First-principles data

Σ7(123) GB of Cu containing two Cu vacancies (spacious site and tight site) | DFT-r2SCAN | E_seg per defect -1.16 eV | grain-boundary energy γ_GB 0.98 J m-2 | excess volume V_ex 0.268 Å | GB resistance-area product (RA) 0.1559 fΩ m²
gallium dopant replacing germanium at site 3 of atomic plane 5 (coordinated by 1 Ge and 3 Si) at the interface between Si0.5Ge0.5 and amorphous Ti0.50(Si,Ge)0.50, sample 13 | a tunnelling model on HSE06 + SOC | base-10 logarithm of the contact resistivity in Ω·cm² -9.34
Ru (10-13) grain boundary with interstitial O at sites 1 and 2 and substitutional O at the tight site | PET-MAD (a learned potential) | E_seg per defect -1.06 eV | grain-boundary energy γ_GB -1.66 J m-2 | excess volume V_ex 1.21 Å
H3Si-SiH3 bond activation by insertion of BF | ωB97M-V (Psi4) | Δ_rE -137.56 kJ mol⁻¹ | singlet-triplet energy gap ΔE_ST of the attacker 360.51 kJ mol⁻¹